Simulation summary

Q: What does r2SCAN+rVV10 give for OsOF₃ (Cc)?
A: The net spin moment is 0.0 μB per atom.

Q: What does r2SCANh give for LiBeBN₂ (Cccm)?
A: The net spin moment is 0.0 μB per atom.